crystal & space group & experiment & functional & density ρ [g cm⁻³] & E_compound − E_competing phases [meV/atom] & atomization energy per atom [eV/atom] \\
\hline
Tl4V2O7 (thallium pyrovanadate) & P-3m1 & Tl4V2O7 (phase not stated): density = 8.21 g/cm³ (292 K) & r²SCAN & 7.21 & -17 & 4.74 \\